Simulation summary

According to DFT-HSE06, an osmium-on-titanium substitution (Os$_{\mathrm{Ti}}$) in rutile TiO$_{2}$ in #136 (net spin moment: 3 μB for charge +1, 2 μB for charge 0) (remark: the carrier changes its orbital on the way; depends on the cell's size; from an extrapolated curve; such barriers missed their lab check, and real ones can be far lower) has a classical electron capture barrier at charge +1 from the configuration coordinate diagram of 0.02 eV.
According to DFT-r2SCAN, an oxygen vacancy defect next to hydrogen at an interstitial site (v$_{\mathrm{O}}$–H$_{\mathrm{i}}$) in monoclinic HfO$_{2}$ in #14 (O site type: 3 × Hf at mean 2.08 Å, spin polarization 1 μB at q = +2 and 0 μB at q = +1, metastable minimum used for q = +1) (remark: one charge is never the lowest (negative U); the pair isn't bound at some charges; the host also self-traps holes; such barriers missed their lab check, and real ones can be far lower) has a classical barrier to hole trapping by the defect in charge state +1, from configuration-coordinate curves of 1.28 eV and a Marcus barrier height for hole trapping at the defect with charge +1 of 1.37 eV.